Calculated properties

Compound; Space group; Functional; Theoretical minimum direct band gap [eV]; measured
gallium nitride; P6_3/mmc, #194; AM05; 1.521; GaN (wurtzite, P63mc): band gap = 3.44 eV (300 K)